First-principles data

r²SCAN+rVV10 gives the Ru/o-Hf0.5Zr0.5O2/Ru stack in short circuit ((111)-oriented Pca2_1 film, (0001)-oriented metal) (6 cation planes thick, ordered alloy, hcp Ru strained to fit the film, abrupt single-domain model, polarization counted from cubic fluorite, with Zr in place of all the outermost cations at its top interface, polarized toward the top interface, planes counted from the interface that the polarization points away from) (remark: not checked against measurements) a mean cation Bader charge in cation plane 1 of 2.57 e, a mean cation Bader charge in cation plane 2 of 2.67 e, a mean cation Bader charge in cation plane 3 of 2.67 e, a mean cation Bader charge in cation plane 4 of 2.67 e, a mean cation Bader charge in cation plane 5 of 2.67 e and a mean cation Bader charge in cation plane 6 of 2.52 e.
r²SCAN+rVV10 gives a short-circuited capacitor of tetragonal P4mm PbTiO3(001) with O-terminated IrO2(110) electrodes (11 cation planes thick, ending in PbO, rutile IrO2 strained to fit the film, single domain, planes counted from the interface that the polarization points away from) (remark: not checked against measurements; an electrode reconstructed; an interface reacted) a mean cation Bader charge in cation plane 1 of 1.55 e, a mean cation Bader charge in cation plane 2 of 2.24 e, a mean cation Bader charge in cation plane 3 of 1.42 e, a mean cation Bader charge in cation plane 4 of 2.28 e, a mean cation Bader charge in cation plane 5 of 1.43 e and a mean cation Bader charge in cation plane 6 of 2.28 e.
r²SCAN+rVV10 predicts that a wurtzite Al0.67Sc0.33N(0001) capacitor with short-circuited Mo(110) electrodes (8 cation planes thick, ordered alloy with zigzag chains of the rarer cation, bcc Mo strained to fit the film, single domain, with 1/3 F added for each outermost cation at its top interface, polarized toward the top interface, planes counted from the interface that the polarization points away from) (remark: not checked against measurements) has a mean cation Bader charge in cation plane 1 of 2.18 e, a mean cation Bader charge in cation plane 2 of 2.23 e, a mean cation Bader charge in cation plane 3 of 2.23 e, a mean cation Bader charge in cation plane 4 of 2.22 e, a mean cation Bader charge in cation plane 5 of 2.22 e and a mean cation Bader charge in cation plane 6 of 2.22 e.
r²SCAN+rVV10 gives a short-circuited capacitor of tetragonal P4mm BaTiO3(001) with O-terminated IrO2(110) electrodes (11 cation planes thick, ending in TiO2, rutile IrO2 strained to fit the film, abrupt single-domain model, polarity named as it started, planes counted from the interface that the polarization points away from) (remark: not checked against measurements; the film didn't stay uniform, so its phase and any polarization are only the starting ones) a mean cation Bader charge in cation plane 1 of 2.24 e, a mean cation Bader charge in cation plane 2 of 1.56 e, a mean cation Bader charge in cation plane 3 of 2.27 e, a mean cation Bader charge in cation plane 4 of 1.56 e, a mean cation Bader charge in cation plane 5 of 2.29 e and a mean cation Bader charge in cation plane 6 of 1.56 e.
r²SCAN+rVV10 gives a shorted capacitor of polar (Pca21) HfO2 (001) between NiSi2(110) electrodes (8 cation planes thick, fluorite-type NiSi2 strained to fit the film, abrupt single-domain model, polarization counted from cubic fluorite, polarized from bottom to top, with one O moved from the film's outermost layer into the electrode at the bottom interface, one per 79 Å², neutral cell, planes counted from the interface that the polarization points away from) (remark: not checked against measurements) a mean cation Bader charge in cation plane 1 of 2.50 e, a mean cation Bader charge in cation plane 2 of 2.65 e, a mean cation Bader charge in cation plane 3 of 2.65 e, a mean cation Bader charge in cation plane 4 of 2.65 e, a mean cation Bader charge in cation plane 5 of 2.65 e and a mean cation Bader charge in cation plane 6 of 2.66 e.
r²SCAN+rVV10 gives an orthorhombic (Pca2_1) Hf0.5Zr0.5O2(001) ferroelectric capacitor with Ti-terminated TiN(111) electrodes at zero bias (8 cation planes thick, ordered alloy, rock-salt TiN strained to fit the film, abrupt single-domain model, polarization counted from cubic fluorite, with Hf in place of all the outermost cations at its top interface, polarized toward the top interface, planes counted from the interface that the polarization points away from) (remark: not checked against measurements) a mean cation Bader charge in cation plane 1 of 2.21 e, a mean cation Bader charge in cation plane 2 of 2.67 e, a mean cation Bader charge in cation plane 3 of 2.67 e, a mean cation Bader charge in cation plane 4 of 2.67 e, a mean cation Bader charge in cation plane 5 of 2.67 e and a mean cation Bader charge in cation plane 6 of 2.67 e.
r²SCAN+rVV10 predicts that a shorted capacitor of polar (Pca21) Hf0.5Zr0.5O2 (001) between Cr(110) electrodes (8 cation planes thick, ordered alloy, bcc Cr strained to fit the film, abrupt single-domain model, polarization counted from cubic fluorite, polarized from bottom to top, with one O moved from the film's outermost layer into the electrode at the top interface, one per 79 Å², neutral cell, planes counted from the interface that the polarization points away from) (remark: not checked against measurements; the electrode is strained by up to 5.4%) has a mean cation Bader charge in cation plane 1 of 2.44 e, a mean cation Bader charge in cation plane 2 of 2.67 e, a mean cation Bader charge in cation plane 3 of 2.67 e, a mean cation Bader charge in cation plane 4 of 2.67 e, a mean cation Bader charge in cation plane 5 of 2.67 e and a mean cation Bader charge in cation plane 6 of 2.67 e.
r²SCAN+rVV10 predicts that a wurtzite Al0.67Sc0.33N(0001) capacitor with short-circuited Al(111) electrodes (8 cation planes thick, ordered alloy with zigzag chains of the rarer cation, fcc Al strained to fit the film, abrupt single-domain model, polarized from bottom to top, with one N vacancy in the layer of cation plane 2 from the bottom, one per 55 Å², neutral cell, planes counted from the interface that the polarization points away from) (remark: not checked against measurements; an electrode reconstructed) has a mean cation Bader charge in cation plane 1 of 2.19 e, a mean cation Bader charge in cation plane 2 of 1.98 e, a mean cation Bader charge in cation plane 3 of 2.22 e, a mean cation Bader charge in cation plane 4 of 2.22 e, a mean cation Bader charge in cation plane 5 of 2.23 e and a mean cation Bader charge in cation plane 6 of 2.23 e.
r²SCAN+rVV10 gives WZ AlN(0001) between (0001)-oriented ruthenium plates with no voltage across them (8 cation planes thick, hcp Ru strained to fit the film, abrupt single-domain model, with 1/3 N added for each outermost cation at its top interface, polarized toward the top interface, planes counted from the interface that the polarization points away from) (remark: not checked against measurements) a mean cation Bader charge in cation plane 1 of 2.39 e, a mean cation Bader charge in cation plane 2 of 2.40 e, a mean cation Bader charge in cation plane 3 of 2.40 e, a mean cation Bader charge in cation plane 4 of 2.40 e, a mean cation Bader charge in cation plane 5 of 2.40 e and a mean cation Bader charge in cation plane 6 of 2.40 e.
r²SCAN+rVV10 gives the NiAl/Ga0.67Sc0.33N/NiAl stack in short circuit ((0001)-oriented wurtzite film, Al-terminated (001) electrodes) (8 cation planes thick, ordered alloy with zigzag chains of the rarer cation, CsCl-type NiAl strained to fit the film, abrupt single-domain model, planes numbered from the interface P points away from) (remark: not checked against measurements) a mean cation Bader charge in cation plane 1 of 1.67 e, a mean cation Bader charge in cation plane 2 of 1.69 e, a mean cation Bader charge in cation plane 3 of 1.69 e, a mean cation Bader charge in cation plane 4 of 1.70 e, a mean cation Bader charge in cation plane 5 of 1.70 e and a mean cation Bader charge in cation plane 6 of 1.69 e.
r²SCAN+rVV10 predicts that the Mo/o-Hf0.5Zr0.5O2/Mo stack in short circuit ((001)-oriented Pca2_1 film, (110)-oriented metal) (8 cation layers thick, ordered cation sublattice, bcc Mo matched to the film's in-plane cell, single-domain model with abrupt interfaces, polarization taken relative to cubic fluorite, polarization pointing upward, one added H between cation layers 1 and 2 from the bottom, 1 H per 79 Å², neutral supercell, layer indices from the interface at the tail of P) (remark: not checked against measurements) has a mean cation Bader charge in cation plane 1 of 2.42 e, a mean cation Bader charge in cation plane 2 of 2.67 e, a mean cation Bader charge in cation plane 3 of 2.67 e, a mean cation Bader charge in cation plane 4 of 2.67 e, a mean cation Bader charge in cation plane 5 of 2.67 e and a mean cation Bader charge in cation plane 6 of 2.67 e.
r²SCAN+rVV10 predicts that a short-circuited Pt(111)/Hf0.5Zr0.5O2(111)/Pt(111) capacitor with the film in the ferroelectric Pca2_1 phase (6 cation planes thick, ordered alloy, fcc Pt strained to fit the film, abrupt single-domain model, polarization counted from cubic fluorite, with La in place of all the outermost cations and 1/2 O removed for each outermost cation at its top interface, polarized toward the top interface, planes counted from the interface that the polarization points away from) (remark: not checked against measurements; an electrode reconstructed) has a mean cation Bader charge in cation plane 1 of 2.63 e, a mean cation Bader charge in cation plane 2 of 2.67 e, a mean cation Bader charge in cation plane 3 of 2.67 e, a mean cation Bader charge in cation plane 4 of 2.67 e, a mean cation Bader charge in cation plane 5 of 2.67 e and a mean cation Bader charge in cation plane 6 of 1.99 e.
r²SCAN+rVV10 predicts that the WSi2(110)/w-Al0.86B0.14N(0001)/WSi2(110) heterostructure under short-circuit boundary conditions (8 cation planes thick, ordered alloy with zigzag chains of the rarer cation, tetragonal WSi2 strained to fit the film, single domain, planes counted from the interface that the polarization points away from) (remark: not checked against measurements; an interface reacted) has a mean cation Bader charge in cation plane 1 of 2.37 e, a mean cation Bader charge in cation plane 2 of 2.37 e, a mean cation Bader charge in cation plane 3 of 2.36 e, a mean cation Bader charge in cation plane 4 of 2.36 e, a mean cation Bader charge in cation plane 5 of 2.36 e and a mean cation Bader charge in cation plane 6 of 2.36 e.
r²SCAN+rVV10 gives a metal-ferroelectric-metal stack of (001)-oriented P4mm BaTiO3 and Al(001) electrodes at zero bias (17 cation planes thick, ending in BaO, fcc Al strained to fit the film, started as one domain, polarity named as it started, planes counted from the interface that the polarization points away from) (remark: not checked against measurements; the film split into two opposed domains, so its polarization and field are only means; an electrode reconstructed) a mean cation Bader charge in cation plane 1 of 1.48 e, a mean cation Bader charge in cation plane 2 of 2.22 e, a mean cation Bader charge in cation plane 3 of 1.56 e, a mean cation Bader charge in cation plane 4 of 2.26 e, a mean cation Bader charge in cation plane 5 of 1.56 e and a mean cation Bader charge in cation plane 6 of 2.27 e.